Calculated properties

InNaO (P4/mmm), +2.4% biaxial strain in the (001) plane by r2SCAN meta-GGA => D(E) averaged from about 0.2 eV below to about 0.2 eV above EF 0.205 states/eV per atom, average Fermi velocity 5.874 10⁵ m/s
MnCrGa2 (Fm-3m) by GGA-PBE => D(E) averaged from about 0.2 eV below to about 0.2 eV above EF 0.629 states/eV per atom, average Fermi velocity 3.290 10⁵ m/s, spin polarization around the Fermi energy -57.34 %, highest spin moment of any atom 2.159 Bohr magnetons
Pb2Si2CGe3 (Pm, #6), on the lattice of Sn2Si2CGe3 by r2SCAN+rVV10 => D(E) averaged from about 0.2 eV below to about 0.2 eV above EF 0.074 states/eV per atom
AgIn (P-6m2, #187), +2% uniaxial strain along [11-20], other dimensions held by GGA-PBEsol => D(E) averaged from about 0.2 eV below to about 0.2 eV above EF 0.298 states/eV per atom, strain energy Es 2.227 meV/atom, uniaxial stress σ (positive in tension) 1.706 GPa